Calculated properties

Task: estimate the harmonic transition-state theory on optB88-vdW//rev-vdW-DF2 result for the reaction SiH3CH3* → SiH2CH3* + H* on Si-terminated C54-TiSi2(111) precovered with 5.9 I per nm² (1.36 nm² cell) (remark: the same calculation in rev-vdW-DF2 missed its lab check on clean surfaces' barriers; the layer has a lower arrangement that the search missed; the layer rearranges into a higher form than its reference, and a lower one may exist).
Answer: log10 of the forward rate constant in s⁻¹ (200 °C) 2.0, log10 of the forward rate constant in s⁻¹ (300 °C) 3.5, log10 of the forward rate constant in s⁻¹ (400 °C) 4.6 and log10 of the reaction probability per collision from the gas (300 °C, if the layer doesn't block it) -7.8

Task: estimate the harmonic transition-state theory on rev-vdW-DF2 result for MoBr4(ads) → MoBr3(ads) + Br(ads) on tetragonal MoSi2(112) (Si termination, Si precoverage 16.9 nm⁻²) (1.24 nm² surface supercell) (remark: this method missed its lab check on clean surfaces' barriers; the surface itself rearranges; the layer rearranges into a lower form than its reference; an adsorbed state may be short-lived; the layer has a lower arrangement that the search missed; the saddle has no imaginary mode on a rigid slab; counts from the reactant's rearranged layer; may be too fast, as any rise to the separated fragments isn't counted).
Answer: log10 of the forward rate constant in s⁻¹ (200 °C) 10.4, log10 of the forward rate constant in s⁻¹ (300 °C) 10.8 and log10 of the forward rate constant in s⁻¹ (400 °C) 11.0

Task: estimate the harmonic transition-state theory on rev-vdW-DF2 result for the Rh(hfac)(CO)2* → Rh(CF3C(O)CC(CF3)O)(CO)2* + H* step on a rhodium(211) surface precovered with 11.2 boron atoms per nm² (1.78 nm² cell, hfac: hexafluoroacetylacetonate) (remark: this method missed its lab check on clean surfaces' barriers; the surface itself rearranges; may be too fast, as any rise to the separated fragments isn't counted).
Answer: log10 of the forward rate constant in s⁻¹ (200 °C) 3.4, log10 of the forward rate constant in s⁻¹ (300 °C) 5.0, log10 of the forward rate constant in s⁻¹ (400 °C) 6.1 and log10 of the reaction probability per collision from the gas (300 °C) 0.0

Task: estimate the harmonic transition-state theory on r2SCAN+rVV10//rev-vdW-DF2 result for the reaction HCOOH* → HCOO* + H* on Mo(110) precovered with 3.6 PF3 per nm² (1.12 nm² cell) (remark: the same calculation in rev-vdW-DF2 missed its lab check on clean surfaces' barriers).
Answer: log10 of the forward rate constant in s⁻¹ (200 °C) 6.8, log10 of the forward rate constant in s⁻¹ (300 °C) 7.9, log10 of the forward rate constant in s⁻¹ (400 °C) 8.8 and log10 of the backward rate constant in s⁻¹ (300 °C, per site at unit coverages) -2.9

Q: What does harmonic transition-state theory on optB88-vdW//rev-vdW-DF2 give for the reaction CHNH* → CNH* + H* on Al-terminated NiAl(100) (remark: the same calculation in rev-vdW-DF2 missed its lab check on barriers)?
A: The log10 of the forward rate constant in s⁻¹ (200 °C) is -4.5, the log10 of the forward rate constant in s⁻¹ (300 °C) is -1.3, the log10 of the forward rate constant in s⁻¹ (400 °C) is 0.9 and the log10 of the backward rate constant in s⁻¹ (300 °C, per site at unit coverages) is 1.9.

Task: estimate the harmonic transition-state theory on rev-vdW-DF2 result for the elementary step CH2C* → CH2* + C* on Ni2Al3(10-11) with Al termination (remark: this method missed its lab check on barriers).
Answer: log10 of the forward rate constant in s⁻¹ (200 °C) -4.5, log10 of the forward rate constant in s⁻¹ (300 °C) -1.4, log10 of the forward rate constant in s⁻¹ (400 °C) 0.8 and log10 of the backward rate constant in s⁻¹ (300 °C, per site at unit coverages) -4.9

Q: What does harmonic transition-state theory on RPBE//rev-vdW-DF2 give for the reaction Ir(C2H4)2(acac)* → Ir(C2H4)2* + acac* on Ir(111) precovered with 5.6 NH per nm² (1.61 nm² cell, acac: acetylacetonate) (remark: the layer has a lower arrangement that the search missed; the search may have missed a lower arrangement of the layer; may be too fast, as any rise to the separated fragments isn't counted; the reactant is unbound in this method, so this means little)?
A: The log10 of the forward rate constant in s⁻¹ (200 °C) is 10.5, the log10 of the forward rate constant in s⁻¹ (300 °C) is 11.1 and the log10 of the forward rate constant in s⁻¹ (400 °C) is 11.4.

Task: estimate the harmonic transition-state theory on RPBE//rev-vdW-DF2 result for the elementary step Al(CH3)2Cl* → Al(CH3)Cl* + CH3* over the Al termination of Al3Ti(110) in the presence of preadsorbed iodine (6.4 atoms/nm²) (1.4 nm² surface supercell) (remark: the surface itself rearranges; the layer rearranges into a lower form than its reference; an adsorbed state may be short-lived; the layer has a lower arrangement that the search missed; the barrier may be too high, as the path starts above the reactants' lowest state; counts from the reactant's rearranged layer; the top may be too high, as its layer is in a higher form than the reactant's; DFT didn't follow the whole path; may be too fast, as any rise to the separated fragments isn't counted; the reactant is unbound in this method, so this means little).
Answer: log10 of the forward rate constant in s⁻¹ (200 °C) -17.1, log10 of the forward rate constant in s⁻¹ (300 °C) -12.2 and log10 of the forward rate constant in s⁻¹ (400 °C) -8.7

Task: estimate the harmonic transition-state theory on RPBE//rev-vdW-DF2 result for the step Si2H6* + F* → SiH3SiH2* + HF* on Si-terminated TaSi2(10-12) at a pre-existing F coverage of 15.7 per nm² (1.53 nm² surface supercell) (remark: the surface itself rearranges; the layer rearranges into a lower form than its reference; it may split as it lands; the layer rearranges into a higher form than its reference, and a lower one may exist; the layer has a lower arrangement that the search missed; the search may have missed a lower arrangement of the layer; may include a further rebuilding of the surface).
Answer: log10 of the forward rate constant in s⁻¹ (200 °C, per site at unit coverages) -19.8, log10 of the forward rate constant in s⁻¹ (300 °C, per site at unit coverages) -14.0 and log10 of the forward rate constant in s⁻¹ (400 °C, per site at unit coverages) -10.0

Task: estimate the harmonic transition-state theory on rev-vdW-DF2 result for the dissociation step *CH3OH → *CH3 + *OH on F/Ru(0001) with 11.8 F atoms per nm² already on the surface (1.02 nm² surface supercell) (remark: this method missed its lab check on clean surfaces' barriers).
Answer: log10 of the forward rate constant in s⁻¹ (200 °C) -12.6, log10 of the forward rate constant in s⁻¹ (300 °C) -8.2, log10 of the forward rate constant in s⁻¹ (400 °C) -5.1, log10 of the backward rate constant in s⁻¹ (300 °C, per site at unit coverages) 1.0 and log10 of the reaction probability per collision from the gas (300 °C, if the layer doesn't block it) -13.3

Q: What does harmonic transition-state theory on r2SCAN+rVV10//rev-vdW-DF2 give for the loss of one H atom from adsorbed CH3CH to the Hf/N-terminated HfN(100) surface, leaving CH2CH* and H* (remark: the same calculation in rev-vdW-DF2 missed its lab check on barriers)?
A: The log10 of the forward rate constant in s⁻¹ (200 °C) is 7.3, the log10 of the forward rate constant in s⁻¹ (300 °C) is 8.2, the log10 of the forward rate constant in s⁻¹ (400 °C) is 8.8 and the log10 of the backward rate constant in s⁻¹ (300 °C, per site at unit coverages) is 4.7.

Q: What does harmonic transition-state theory on optB88-vdW//rev-vdW-DF2 give for the reaction RuH(PF3)4* → Ru(PF3)4* + H* on Al/Ru-terminated RuAl(110) (remark: the same calculation in rev-vdW-DF2 missed its lab check on barriers; the barrier may be too low, as DFT didn't follow the whole path)?
A: The log10 of the forward rate constant in s⁻¹ (200 °C) is 10.6, the log10 of the forward rate constant in s⁻¹ (300 °C) is 11.0, the log10 of the forward rate constant in s⁻¹ (400 °C) is 11.3 and the log10 of the backward rate constant in s⁻¹ (300 °C, per site at unit coverages) is 7.2.

Task: estimate the harmonic transition-state theory on r2SCAN+rVV10//rev-vdW-DF2 result for the loss of one O atom from adsorbed CH3CCHC(CH3)O to the Co/Si-terminated CoSi2(110) surface, leaving CH3CCHCCH3* and O* (remark: the same calculation in rev-vdW-DF2 missed its lab check on barriers).
Answer: log10 of the forward rate constant in s⁻¹ (200 °C) 6.1, log10 of the forward rate constant in s⁻¹ (300 °C) 7.3, log10 of the forward rate constant in s⁻¹ (400 °C) 8.1 and log10 of the backward rate constant in s⁻¹ (300 °C, per site at unit coverages) -7.6

Task: estimate the harmonic transition-state theory on rev-vdW-DF2 result for the reaction RhCl(CO)2* + H* → Rh(CO)2* + HCl* on Al/Rh-terminated RhAl(110) precovered with 11.9 H per nm² (1.01 nm² surface supercell) (remark: this method missed its lab check on clean surfaces' barriers; may be too fast, as any rise to the separated fragments isn't counted).
Answer: log10 of the forward rate constant in s⁻¹ (200 °C, per site at unit coverages) 0.8, log10 of the forward rate constant in s⁻¹ (300 °C, per site at unit coverages) 3.1 and log10 of the forward rate constant in s⁻¹ (400 °C, per site at unit coverages) 4.7

Task: estimate the harmonic transition-state theory on RPBE//rev-vdW-DF2 result for the reaction Hf(CH3O)(MeCp)2(CH2)* → Hf(CH3O)(MeCp)2* + CH2* on Si-terminated HfSi(210) (axes b < c < a).
Answer: log10 of the forward rate constant in s⁻¹ (200 °C) 2.0, log10 of the forward rate constant in s⁻¹ (300 °C) 4.0, log10 of the forward rate constant in s⁻¹ (400 °C) 5.4 and log10 of the backward rate constant in s⁻¹ (300 °C, per site at unit coverages) 2.9

Q: What does harmonic transition-state theory on rev-vdW-DF2 give for the reaction ZrF4* + Al* → ZrF3* + AlF* on Al-terminated D023-ZrAl3(110) (remark: this method missed its lab check on barriers; the saddle is only one stage's, and another may be higher; DFT didn't follow the whole path)?
A: The log10 of the forward rate constant in s⁻¹ (200 °C, per site at unit coverages) is -0.6, the log10 of the forward rate constant in s⁻¹ (300 °C, per site at unit coverages) is 1.7, the log10 of the forward rate constant in s⁻¹ (400 °C, per site at unit coverages) is 3.4 and the log10 of the backward rate constant in s⁻¹ (300 °C, per site at unit coverages) is 9.3.

Q: What does harmonic transition-state theory on r2SCAN+rVV10//rev-vdW-DF2 give for the reaction SiH3Cl* → SiH2Cl* + H* on Ru/Si-terminated CsCl-type RuSi(110) precovered with 3.1 PF3 per nm² (0.97 nm² cell) (remark: the same calculation in rev-vdW-DF2 missed its lab check on clean surfaces' barriers; it may split as it lands)?
A: The log10 of the forward rate constant in s⁻¹ (200 °C) is 11.0, the log10 of the forward rate constant in s⁻¹ (300 °C) is 11.4 and the log10 of the forward rate constant in s⁻¹ (400 °C) is 11.7.

Q: What does harmonic transition-state theory on r2SCAN+rVV10//rev-vdW-DF2 give for the reaction cyclo[CH(SiH)CHCHCHCH]* → (Cp)* + SiH* on Si/Ti-terminated Ti5Si3(0001) (remark: the same calculation in rev-vdW-DF2 missed its lab check on barriers; run without spin, with rev-vdW-DF2's change with spin added; the program warned about an electronic state)?
A: The log10 of the forward rate constant in s⁻¹ (200 °C) is 10.4, the log10 of the forward rate constant in s⁻¹ (300 °C) is 10.9, the log10 of the forward rate constant in s⁻¹ (400 °C) is 11.3 and the log10 of the backward rate constant in s⁻¹ (300 °C, per site at unit coverages) is 1.1.

Q: What does harmonic transition-state theory on rev-vdW-DF2 give for H loss from SiH4* to give SiH3* and H* on the Si-terminated (112) facet of tetragonal-phase WSi2 already carrying 16.9 F adatoms per nm² (1.24 nm² surface supercell) (remark: this method missed its lab check on clean surfaces' barriers; the surface itself rearranges; the layer has a lower arrangement that the search missed; the layer rearranges into a higher form than its reference, and a lower one may exist; may include a further rebuilding of the surface)?
A: The log10 of the forward rate constant in s⁻¹ (200 °C) is -7.7, the log10 of the forward rate constant in s⁻¹ (300 °C) is -4.5 and the log10 of the forward rate constant in s⁻¹ (400 °C) is -2.3.

Q: What does harmonic transition-state theory on rev-vdW-DF2 give for Cl loss from adsorbed NiCl2 to give NiCl* and Cl* on the Ni/Si termination of NiSi(111) after preadsorption of 5.2 I atoms nm⁻² (1.16 nm² surface supercell) (remark: this method missed its lab check on clean surfaces' barriers; the layer rearranges into a higher form than its reference, and a lower one may exist; it may split as it lands; the barrier may be too high, as the path starts above the reactants' lowest state; the saddle has no imaginary mode on a rigid slab; the saddle is mainly another motion than the bond's breaking)?
A: The log10 of the forward rate constant in s⁻¹ (200 °C) is 7.9, the log10 of the forward rate constant in s⁻¹ (300 °C) is 8.7 and the log10 of the forward rate constant in s⁻¹ (400 °C) is 9.3.

Q: What does harmonic transition-state theory on rev-vdW-DF2 give for the reaction O2* → 2 O* on Al/Cu-terminated θ-CuAl2(101) (remark: this method missed its lab check on barriers; it probably has a faster way to split)?
A: The log10 of the forward rate constant in s⁻¹ (200 °C) is 12.8, the log10 of the forward rate constant in s⁻¹ (300 °C) is 12.9, the log10 of the forward rate constant in s⁻¹ (400 °C) is 13.0, the log10 of the backward rate constant in s⁻¹ (300 °C, per site at unit coverages) is -31.3 and the log10 of the reaction probability per collision from the gas (300 °C) is 0.0.

Task: estimate the harmonic transition-state theory on RPBE//rev-vdW-DF2 result for the reaction MoCp2* + H* → Mo(Cp)* + CpH* on Si-terminated Mo5Si3(110) (remark: the saddle is only one stage's, and another may be higher; the barrier may be far too high, as the path may not begin at the reactant's lowest pose; DFT didn't follow the whole path; the saddle is mainly another motion than the bond's breaking).
Answer: log10 of the forward rate constant in s⁻¹ (200 °C, per site at unit coverages) -10.4, log10 of the forward rate constant in s⁻¹ (300 °C, per site at unit coverages) -6.4, log10 of the forward rate constant in s⁻¹ (400 °C, per site at unit coverages) -3.6 and log10 of the backward rate constant in s⁻¹ (300 °C, per site at unit coverages) -12.7

Q: What does harmonic transition-state theory on rev-vdW-DF2 give for the surface reaction SiF2N(CH3)2(a) → N(CH3)2(a) + SiF2(a) on ZrSi2(021) terminated by Si (cell with c < a < b) (remark: this method missed its lab check on barriers)?
A: The log10 of the forward rate constant in s⁻¹ (200 °C) is 5.7, the log10 of the forward rate constant in s⁻¹ (300 °C) is 6.8, the log10 of the forward rate constant in s⁻¹ (400 °C) is 7.7 and the log10 of the backward rate constant in s⁻¹ (300 °C, per site at unit coverages) is 3.9.

Task: estimate the harmonic transition-state theory on rev-vdW-DF2 result for the reaction Rh(CH2CHCH2)(CO)2* → Rh(CH2CCH2)(CO)2* + H* on Si-terminated MnP-type RhSi(011) (axes b < a < c) precovered with 7.6 CH3 per nm² (1.58 nm² surface supercell) (remark: this method missed its lab check on clean surfaces' barriers; the layer rearranges into a higher form than its reference, and a lower one may exist; the barrier may be far too high, as the path may not begin at the reactant's lowest pose; the search may have missed a lower arrangement of the layer; the barrier may be too low, as DFT didn't follow the whole path; may be too fast, as any rise to the separated fragments isn't counted).
Answer: log10 of the forward rate constant in s⁻¹ (200 °C) -5.6, log10 of the forward rate constant in s⁻¹ (300 °C) -2.1 and log10 of the forward rate constant in s⁻¹ (400 °C) 0.4

Task: estimate the harmonic transition-state theory on r2SCAN+rVV10//rev-vdW-DF2 result for the reaction SiH3CH3* → SiH2CH3* + H* on Si-terminated PtSi(011) (axes b < a < c) precovered with 3.8 CH3 per nm² (1.58 nm² cell) (remark: the same calculation in rev-vdW-DF2 missed its lab check on clean surfaces' barriers).
Answer: log10 of the forward rate constant in s⁻¹ (200 °C) 7.9, log10 of the forward rate constant in s⁻¹ (300 °C) 8.5, log10 of the forward rate constant in s⁻¹ (400 °C) 9.0, log10 of the backward rate constant in s⁻¹ (300 °C, per site at unit coverages) -3.9 and log10 of the reaction probability per collision from the gas (300 °C, if the layer doesn't block it) -3.6

Task: estimate the harmonic transition-state theory on RPBE//rev-vdW-DF2 result for the reaction Al(EtCp)(CH3)* → Al(EtCp)* + CH3* on Al/Co-terminated CoAl(110) (remark: an adsorbate's ring lies on the surface, and has nearly left its metal; a much lower path may exist).
Answer: log10 of the forward rate constant in s⁻¹ (200 °C) -6.1, log10 of the forward rate constant in s⁻¹ (300 °C) -3.0 and log10 of the forward rate constant in s⁻¹ (400 °C) -0.9

Task: estimate the harmonic transition-state theory on optB88-vdW//rev-vdW-DF2 result for Si2Cl6(ad) → SiCl2SiCl3(ad) + Cl(ad) on Co/Si-terminated CoSi(100) precovered with 20.5 × 10¹⁴ Co atoms/cm² (1.17 nm² surface supercell) (remark: the same calculation in rev-vdW-DF2 missed its lab check on clean surfaces' barriers; it may split as it lands; may be too fast, as any rise to the separated fragments isn't counted; further bonds break past the saddle).
Answer: log10 of the forward rate constant in s⁻¹ (200 °C) 10.8, log10 of the forward rate constant in s⁻¹ (300 °C) 11.1 and log10 of the forward rate constant in s⁻¹ (400 °C) 11.3

Task: estimate the harmonic transition-state theory on rev-vdW-DF2 result for the reaction Al(Me-amd)(C2H5)* → Al(C2H5)* + Me-amd* on Al/Cu-terminated η2-CuAl(001) (axes b < c < a) (Me-amd: N,N'-dimethylacetamidinate) (remark: this method missed its lab check on barriers).
Answer: log10 of the forward rate constant in s⁻¹ (200 °C) 2.6, log10 of the forward rate constant in s⁻¹ (300 °C) 4.6, log10 of the forward rate constant in s⁻¹ (400 °C) 6.0 and log10 of the backward rate constant in s⁻¹ (300 °C, per site at unit coverages) 7.1

Task: estimate the harmonic transition-state theory on r2SCAN+rVV10//rev-vdW-DF2 result for the reaction Ni(CH2CHCH2)* → Ni* + CH2CHCH2* on Si-terminated NiSi2(111) precovered with 7.8 Si per nm² (1.15 nm² surface supercell) (remark: the same calculation in rev-vdW-DF2 missed its lab check on clean surfaces' barriers; the surface itself rearranges; the saddle has no imaginary mode on a rigid slab; DFT didn't follow the whole path).
Answer: log10 of the forward rate constant in s⁻¹ (200 °C) -0.3, log10 of the forward rate constant in s⁻¹ (300 °C) 2.2, log10 of the forward rate constant in s⁻¹ (400 °C) 4.0 and log10 of the backward rate constant in s⁻¹ (300 °C, per site at unit coverages) -2.4